Simulation summary

## bare amorphous HfO2, reaction Ru(EtCp)2 → Ru(EtCp)* + EtCp* (Ru(EtCp)2 = bis(ethylcyclopentadienyl)ruthenium), 1.19 nm² cell, gas at 10 Pa
transition-state theory on optB88-vdW//r2SCAN+rVV10 results
remark: r2SCAN+rVV10 missed its lab check on sticking probabilities; a lower path may exist; one patch of a glass that a learned potential made
log10 of the reverse rate constant in s⁻¹ (250 °C): -2.6

## TiN(111), with a full layer of O in the places of the next N, and H on one O in three, carrying the product of O-H* + Mo(NMe2)4 → O-Mo(NMe2)3* + HNMe2, H2 adsorbed, supercell area of 0.93 nm²
r2SCAN+rVV10 results
remark: not checked against measurements; the precursor's own reaction is doubtful
molecular adsorption energy (negative if bound): -0.12 eV